{"compound": "Ta₃WSi₂", "space_group": "#5", "system": "+2.4% shear strain between [001] and [010]", "method": "SevenNet-l3i5 (machine-learned potential)", "energy relative to the unstrained cell [meV/atom]": 2.572, "shear stress [GPa]": 2.171}
{"compound": "Ge₂Si", "space_group": "#156", "system": "+4.5% biaxial strain in the (0001) plane, other dimensions held", "method": "PBEsol", "energy relative to the unstrained cell [meV/atom]": 48.42, "mean in-plane stress, positive in tension [GPa]": 6.986}
{"compound": "ScInN₂", "space_group": "#166", "system": "+3% biaxial strain in the (10-10) plane", "method": "PBEsol", "remark": "doubtful", "energy relative to the unstrained cell [meV/atom]": 23.87}
{"compound": "MgAg₂In", "space_group": "#225", "system": "-1.5% uniaxial strain along [111]", "method": "PET-MAD-S 1.6 (machine-learned potential)", "energy relative to the unstrained cell [meV/atom]": 1.706, "uniaxial stress, positive in tension [GPa]": -1.972}